Computed values

With DFT (r2SCAN), we obtain for Fe<sub>2</sub>HfF<sub>8</sub> (space group I-42m) a V/N of 11.7 Å^3/atom.

Calculations on substitutional Pt on the Ti site in Ti<sub>3</sub>Ni<sub>4</sub> (space group R-3) (1 in 12) with DFT (PBEsol) yield a density of states within about 0.4 eV of the Fermi energy of 0.825 states/eV per atom.

Calculations on substitutional Cu on the Pd site in PdAgZn<sub>2</sub> (space group Fm-3m) (1 in 8) with SOGGA yield a density of states within about 0.4 eV of the Fermi energy of 0.297 states/eV per atom.

Calculations on the (100) surface of Sr2MnO3Cl (space group P4/nmm) (7.7 Å film) with DFT (PBEsol) yield a surface energy per unit area of 0.78 J m⁻².

With vdW-DF3-opt2, we obtain for Ba2AuIn4Ge3 (space group P-4m2) a density of states within about 0.4 eV of the Fermi energy of 0.407 states/eV per atom.

Calculations on SrMg<sub>5</sub>Se<sub>5</sub>S (space group Cm) with DFT-LDA yield a m<sub>h</sub>* (harmonic average over directions) of 0.397 m0.

Calculations on a (101) slab of Pd<sub>5</sub>Ag (space group P4/mmm) (10.7 Å film) with DFT-LDA yield a computed energy band gap of 0.00 eV.

With DFT-LDA, we obtain for substitutional Sn on the Te site in stannite Cu<sub>2</sub>ZnSiTe<sub>4</sub> (space group I-42m) (1 in 16) a ΔE<sub>sub</sub> of 1.47 eV.